Calculated properties

[PBEsol ΔSCF on r²SCAN geometries] o-Hf0.5Zr0.5O2 layer with a TiN(111) electrode on each side, Hf atom (bonded to 1 H at 2.00 Å and 6 O at 2.06 to 2.48 Å; bonded to the added H; 2.7 Å into the orthorhombic Hf0.5Zr0.5O2 from the electrode's outer plane that the polarization points away from) at interstitial H (1.8 Å into the orthorhombic Hf0.5Zr0.5O2 from the electrode's outer plane that the polarization points away from) in a stack (remark: atoms' shifts narrowly missed their lab check; one small model of the interface; the stack's own moments are left out; a final state screened by an electron from the metal, up to 1 eV under the poorly screened one; the oxide's binding energies are probably too high): Hf 4f binding energy relative to gas-phase HfF4 (solid referenced to the Fermi level, gas to the vacuum level) = -8.76 eV
[harmonic transition-state theory on optB88-vdW//rev-vdW-DF2] transfer of one hydrogen atom from HCOOH* to the surface, leaving COOH*, on Rh(211) initially covered with 1.7 EtCp groups/nm², A = 1.78 nm² (remark: the same calculation in rev-vdW-DF2 missed its lab check on clean surfaces' barriers): log10(kf/s⁻¹) at 200 °C = 10.7, log10(kf/s⁻¹) at 300 °C = 11.0, log10(kf/s⁻¹) at 400 °C = 11.2, log10 kb (s⁻¹ per site, unit coverages) at 300 °C = 5.4
[HSE06 ΔSCF on r²SCAN+rVV10 geometries] clean β-Si3N4(0001) surface, C atom (in C2H5; bonded to 3 H and C) of reacted C2H6 (split into C2H5 (on Si) and H (on N)), surface coverage 0.67 nm⁻² (remark: not checked against measurements; the surface is metastable, as it has a lower form; other products may be lower): ΔBE(C 1s) vs. C bonded to 3 H and C in C2H6(g) = -0.83 eV
[binary-encounter-Bethe (BEB) theory on G0W0 levels//ωB97X-D3(BJ)] gaseous W(OH)2, name: dihydroxotungsten (remark: not checked against measurements; a ground state's spin is unsure): maximum of the total ionization cross section σ_ion(E) for electron collisions = 10.9 Å², electron ionization (EI) cross-section peak energy = 70 eV
[LC-ωPBE-D3(BJ)/SMD//B3LYP-D4 with no outer waters and a literature proton hydration energy] loss of H⁺ from [TeO(HO2)2(OH)3]⁻ to give [TeO2(HO2)2(OH)2]²⁻ in aqueous solution, ligand, in any protonation state: peroxide (remark: the same calculation in ωB97M-V/SMD missed its lab check; the method's mean absolute error on like measurements is 4.1 log units): pK_a at 25 °C = 11.7
[r2SCAN] added germanium atom in amorphous SiOₓ at x = 1.5, averaged over the lowest-energy site in each cell (remark: not checked against measurements; the glass is a bond-switching model; charge or spin leaves the guest in some cells): donor level (+/0) above Ev = 0.38 eV
[HSE06 ΔSCF] Si(001)–HfO2 interface, Si atom (bonded to 1 O at 1.74 Å and 2 Si at 2.42 to 2.43 Å; 0.0 Å from the defect's centre; 0.1 Å into the Si from the interface) at a Si dangling bond (backed by two Si and one O) (charge -1; 0.1 Å into the Si from the interface) in a stack (remark: atoms' shifts narrowly missed their lab check; one small model of the interface; the frozen core made Si's shifts 12% too large in test molecules): defect-induced shift in the Si 2p binding energy of the same atom = -1.48 eV
[LAK on r²SCAN geometries] non-crystalline In–Ga–Zn oxide with [In]:[Ga]:[Zn] = 1:3:6, Zn atom (bonded to 4 O; 2.60 Å from the defect) at an O vacancy holding one H (charge -1; as H on metal; the missing O was bonded to 1 In, 1 Ga and 2 Zn; nearest metals Zn at 1.6 Å, Zn at 1.8 Å, Ga at 2.2 Å, In at 2.3 Å and Zn at 2.6 Å) (remark: such values missed their lab check; a learned potential made the glass; it may ionize in a larger cell; metals trap two of the electrons, and in HSE06 such forms are almost never as stable as charge +1): zinc-67 quadrupolar coupling C_Q = 18.0 MHz
[LAK on r²SCAN geometries] bulk InSb (F-43m) in which 6.25% of the indium sites are occupied by zinc (impurity density 9.0×10²⁰ cm⁻³), ordered neutral dopants, r2SCAN+rVV10 lattice parameters of the pristine host, spin-orbit coupling neglected (remark: not checked against measurements): number of delocalised holes introduced per dopant = 1
[r²SCAN+rVV10] 2H-MoSe2 (P63/mmc) with O on 2.08% of the Se sites (6.7×10²⁰ cm⁻³), bulk layered crystal, periodic array of neutral dopants, at the undoped r2SCAN+rVV10 lattice, site symmetry 3m (remark: not checked against measurements): avg. NN bond length at the O atom = 2.066 angstrom, distance of O from the ideal lattice position = 0.68 angstrom, average bond length of the replaced host atom before doping = 2.530 angstrom
[r2SCAN] S substituting for Si at the (211) twin boundary in C11b WSi2, substituting on the most open Si site, one solute atom per 0.85 nm² (remark: not checked against measurements): energy change on moving the solute from a substitutional site in bulk WSi2 to the segregation site = -1.06 eV
[RPBE//rev-vdW-DF2] SiCl4 on CoSi2(111), Si termination, precovered with 3.4 (Cp) per nm², A = 1.49 nm² (remark: the same calculation in rev-vdW-DF2 missed its lab check on clean surfaces; the search may have missed a lower arrangement of the layer): E_ads (negative if bound) = 0.29 eV
[PBEsol on rescaled r²SCAN geometries] TaN (P-6m2, #187), free-standing (0001) nanofilm (thickness 1.3 nm), 9 atomic layers, Ta-terminated on both sides, ordered Cl adlayer of 6.7 atoms/nm² on the top surface, T = 300 K, transport along [11-20] (remark: not checked against measurements; a slightly lower magnetic state may exist; the adsorbed atoms are so close that they probably repel and overlap): ballistic electrical conductance per unit width with a rigid -0.2 eV shift of the Fermi level = 6.79 G₀/nm, ballistic electrical conductance per unit width with a rigid -0.1 eV shift of the Fermi level = 5.95 G₀/nm, ballistic electrical conductance per unit width with a rigid +0.1 eV shift of the Fermi level = 3.94 G₀/nm, ballistic electrical conductance per unit width with a rigid +0.2 eV shift of the Fermi level = 3.47 G₀/nm
[r2SCAN] RhSi (P213, #198), B20 structure, (001)[010] slip system sheared, remaining stresses relaxed: deformation energy (1.4% strain in shear) = 0.8 meV per atom, deformation energy (3.5% strain in shear) = 5.0 meV per atom, deformation energy (7% strain in shear) = 19.7 meV per atom, deformation energy (10.5% strain in shear) = 42.9 meV per atom, deformation energy (12.2% strain in shear) = 57.1 meV per atom, deformation energy (14% strain in shear) = 72.5 meV per atom
[r²SCAN on HSE06 geometries] theta-Al2O3 (C2/m, #12), V_O-Si_Al, charge 0, spin 1/2, on the Al site with 4 O at a mean 1.77 Å and the O site with 3 Al at a mean 1.79 Å, about C1 symmetry, nucleus: O with 3 Al at 1.76 to 1.86 Å, 3.36 Å from the atom with the most spin (remark: in a test radical the isotropic part was over 25% off the all-electron value): ¹⁷O isotropic hyperfine coupling constant = -34.1 MHz, ¹⁷O anisotropic hfi parameter (A∥ − a)/2 = -2.70 MHz
[r²SCAN+rVV10] hybrid organosilica glass (SiCOH) with CH2 substituted for one in four bridging oxygens (simulation cell Si32C16O48H32), reaction Si-C + CH3OH → Si-OCH3 + H-C of one molecule with one Si-C bond, molecule alongside one representative 1.86 Å linkage but not yet reacted, for attack on Si (linked to 2 O, 2 C) with C leaving (linked to 2 H, 2 Si, at 108°/110°/118° to the bond) (remark: the glass is a bond-switching model): QTAIM charge of the attacked Si center = 3.04 e, Bader charge on the leaving C atom = -1.45 e, Bader charge of the oxygen from the molecule = -1.18 e, transferred-H Bader charge = 0.62 e
[ωB97M-V//ωB97X-D3(BJ)] the gas-phase ligand exchange GeCl4 + SiF4 → GeCl3F + SiClF3 (remark: not checked against measurements): enthalpic barrier at 298 K from infinitely separated reactants along the singlet reaction path = 162.8 kJ mol⁻¹
[r²SCAN+rVV10] an adatom of Re on free-standing monolayer 2H-MoS2 (remark: the same atoms are lower as another defect; such values missed their lab check): acceptor level (0/−) above Ev = 1.53 eV, acceptor level (0/−) below Ec = 0.24 eV, (0/-1) transition level referenced to vacuum = -4.63 eV
[RPBE on r²SCAN+rVV10 geometries] orthorhombic (Pca2_1) Hf0.5Zr0.5O2(001) ferroelectric capacitor with Mo(110) electrodes at zero bias, 8 cation planes thick, ordered alloy, bcc Mo strained to fit the film, abrupt single-domain model, polarization counted from cubic fluorite, with 1/2 O added and 1/2 H added for each outermost cation at its top interface, at the top electrode (remark: the same calculation in r2SCAN+rVV10 missed its lab check; includes any change in the interface's bonding): n-type Schottky barrier for P away from the electrode relative to P toward it = 0.20 eV
[rev-vdW-DF2] clean Si(111)-2×2 with adatoms, band of the Si-B stretch of BH3 bonded to Si (one mode per cell) at the reacting site after the step B2H6(g) → BH3* + BH3(g) (at an adatom and the nearest rest atom (bare Si and bare Si)), simulation cell of 1.5 nm² (remark: the product may have lower forms): band position (harmonic approximation) = 530 cm^-1
[rev-vdW-DF2 on r²SCAN+rVV10 geometries] amorphous phase of La2Hf2O7, reaction Hf-O + H2 → Hf-H + H-O of one molecule with one Hf-O bond, lowest among the bonds of this kind examined (remark: barely checked against measurements; a learned potential made the glass; probably about 0.2 eV too low, to judge by coupled cluster on molecules; the search is unsure in glasses with a metal; the molecule may have easier ways to react; the energy may include a settling of the glass): E(TS) − E(free molecule) − E(empty glass) = 0.61 eV
[HSE06] YAl3N4 (Cm, #8), point defect Rh_Al, atomically ordered alloy, substitution at the 2a Wyckoff site, 4 neighbouring N atoms, average site–N distance 1.95 Å (remark: less sure for a partly filled d or f shell; the host's gap may be too narrow): double donor level (2+/+) above Ev = 0.80 eV, double donor level (2+/+) below Ec = 2.93 eV, donor level (+/0) above Ev = 1.28 eV, donor level (+/0) below Ec = 2.45 eV, acceptor level (0/−) above Ev = 2.14 eV, acceptor level (0/−) below Ec = 1.59 eV
[r²SCAN with HSE06 band edges + a polaron self-interaction correction] ferroelectric LiTaO3 (R3c), interstitial Ag (remark: a lower state may be missing; less sure for a partly filled d or f shell; the host's gap is unsure; the guest may have taken a host atom's site): donor level (+/0) above Ev = 5.07 eV, donor level (+/0) below Ec = 0.37 eV
[HSE06] As dangling bond (backed by two Ga and one In) with O in place of the As near the interface of Al2O3 on In0.5Ga0.5As(110), In0.5Ga0.5As side of interface 2, the lower (110) face of In0.5Ga0.5As against Al2O3, 1.0 Å in (remark: one site in one model): net spin moment, q = 0 = 0.00 Bohr magnetons, nearest-neighbour distance of the O atom (O–Ga), q = 0 = 1.795 angstrom, IAO charge of the O atom, charge state 0 = -0.82 e
[PBEsol on HSE06 geometries] rutile GeO2 (P42/mnm), Tc on Ge's site, charge +2, spin 1/2, about D2h symmetry, nucleus: Tc with 6 O at 1.88 Å, part of the defect and with the most spin (remark: transition-metal guests' couplings missed their lab check; the orbital term is left out, and may be large): ⁹⁹Tc Fermi contact coupling = -122 MHz, ⁹⁹Tc dipolar hyperfine constant b (A∥ = a + 2b) = -124 MHz
[r2SCAN] one added water molecule (whole or as two hydroxyls) in amorphous Ga-Zn oxide (Ga:Zn = 1:2), charge 0, as two hydroxyls, with O bonded to Ga at 1.90 Å, Zn at 2.03 Å, Zn at 2.44 Å, and O bonded to Zn at 1.99 Å, Zn at 2.05 Å, Zn at 2.36 Å (remark: a learned potential made the glass): highest local vibrational mode frequency of the defect (harmonic, frozen host) = 3615 cm^-1, mean QTAIM charge of those O atoms = -1.29 e
[HSE06-D3(BJ)//r²SCAN+rVV10] amorphous SiO2 with 4.1 OH per nm², reaction O-H* + O-PO(OMe)2* → (O)2PO(OMe)* + MeOH (later ligand exchange; following O-H* + PO(OMe)3 → O-PO(OMe)2* + MeOH; the grafted P is bonded to one O of the surface), 1.45 nm² cell (remark: r2SCAN+rVV10 missed its lab check on barriers; one patch of a glass that a learned potential made): reaction barrier = 2.43 eV, backward activation energy from the adsorbed product complex = 1.94 eV
[r²SCAN+rVV10] zinc-blende ZnS(110) with 1 ML of H2S (one per surface Zn), one-third dissociated into SH and H, band of the scissor of SH2 bonded to Zn (3 modes per cell) at the reacting site before the step S-H* + MoO2Cl2 → S-MoO2Cl* + HCl, simulation cell of 1.2 nm²: harmonic wavenumber of the lowest mode in the band = 1138 cm^-1, harmonic frequency ω of the band's highest-frequency mode = 1170 cm^-1
[LAK on r²SCAN geometries] amorphous gallium-zinc oxide (2:1 Ga:Zn), Ga atom (bonded to 5 O; 3.61 Å from the defect) at an O vacancy (charge 0; the missing O was bonded to 2 Ga and 2 Zn; nearest metals Zn at 1.6 Å, Zn at 1.6 Å, Ga at 1.9 Å, Ga at 2.5 Å and Ga at 3.5 Å) (remark: such values missed their lab check; a learned potential made the glass): nuclear quadrupole coupling constant C_Q of ⁷¹Ga = 8.0 MHz
[ωB97M-V/SMD//B3LYP-D4] first transition state in the aqueous cleavage of the Si-O bond of Si(OSiH3)2(OH)-OH (a cluster model of SiO2) by HF with HCl, 3 further explicit waters, etchant at 1 mol/L, its parts already together, associative path; at this point: Si-F forms and 3 H transfers: Wiberg bond index (WBI) for the Si-O bond to the departing group = 0.50, q_IAO(central Si) = 1.93 e, IAO charge q(O) of the leaving atom = -0.72 e, WBI of the forming Si–F bond = 0.17
[r2SCAN] baddeleyite-type HfO2, N_O-In_Hf, ground-state configuration in each charge state (remark: one charge would lose its carrier to a band; not checked against measurements): transition level (4+/3+) above Ev = 0.00 eV, pressure coefficient of ε(+4/+3) − EV = -19 meV/GPa, shift per unit pressure of the (+4/+3) trap depth measured from the conduction band edge, EC − ET = 25 meV/GPa
[B3LYP-D4/C-PCM] the first intermediate in the aqueous cleavage of the Ti-O bond of Ti(OH)F2-OTi(OH)3 (a cluster model of TiO2) by F⁻, 3 further explicit waters, etchant at 1 mol/L, a path on which the metal first binds the new group; at this point: with the bond whole and a new group other than water on the metal: length of the Ti–O bond to the leaving group = 1.748 angstrom